{"compound": "LiCa2Pd3", "space_group": "R-3m", "method": "DFT-r2SCAN", "ε′(633 nm)": -3.3, "imaginary part of the relative permittivity at 633 nm": 12}
{"compound": "V4Si2C", "space_group": "Pbam", "method": "DFT-r2SCAN", "ε′(633 nm)": 6.5, "imaginary part of the relative permittivity at 633 nm": 26}
{"compound": "Mg2PdAu5", "space_group": "Pbam", "method": "DFT-r2SCAN", "ε′(633 nm)": -11, "imaginary part of the relative permittivity at 633 nm": 11}
{"compound": "La2Ag2In3", "space_group": "C2/m", "method": "DFT-r2SCAN", "ε′(633 nm)": -5.2, "imaginary part of the relative permittivity at 633 nm": 21}
{"compound": "Y2Pt5Cu2Zn", "space_group": "P4/mbm", "method": "DFT-r2SCAN", "ε′(633 nm)": -3.4, "imaginary part of the relative permittivity at 633 nm": 24}
{"compound": "Mg2RhGa3", "space_group": "C2/c", "method": "DFT-r2SCAN", "ε′(633 nm)": 2.7, "imaginary part of the relative permittivity at 633 nm": 30}
{"compound": "CaEu2AsCl3", "space_group": "P4/mmm", "method": "r2SCAN+rVV10", "ε′(633 nm)": 5.2, "imaginary part of the relative permittivity at 633 nm": 1.9}
{"compound": "Cu2Si", "space_group": "Cmmm", "method": "DFT-r2SCAN", "ε′(633 nm)": -13, "imaginary part of the relative permittivity at 633 nm": 17}
{"compound": "SrIn2Al2", "space_group": "I4/mmm", "method": "DFT-r2SCAN", "ε′(633 nm)": 0.57, "imaginary part of the relative permittivity at 633 nm": 30}
{"compound": "AuZn3", "space_group": "Pm-3n", "method": "DFT-r2SCAN", "ε′(633 nm)": -6.6, "imaginary part of the relative permittivity at 633 nm": 37}
{"compound": "Ir2Zn3Ga", "space_group": "C2/c", "method": "DFT-r2SCAN", "ε′(633 nm)": -2.0, "imaginary part of the relative permittivity at 633 nm": 12}
{"compound": "D022 hafnium trialuminide", "method": "DFT-r2SCAN", "ε′(633 nm)": 16, "imaginary part of the relative permittivity at 633 nm": 21}
{"compound": "La2PdP2", "space_group": "P63/mmc", "method": "DFT-r2SCAN", "ε′(633 nm)": 6.5, "imaginary part of the relative permittivity at 633 nm": 13}
{"compound": "MoCrAl", "space_group": "I4mm", "method": "DFT-r2SCAN", "ε′(633 nm)": 16, "imaginary part of the relative permittivity at 633 nm": 29}
{"compound": "ErPdGa2", "space_group": "Cmcm", "method": "DFT-r2SCAN", "ε′(633 nm)": -2.2, "imaginary part of the relative permittivity at 633 nm": 18}
{"compound": "CuInBi", "space_group": "F-43m", "method": "DFT-r2SCAN", "ε′(633 nm)": -18, "imaginary part of the relative permittivity at 633 nm": 19}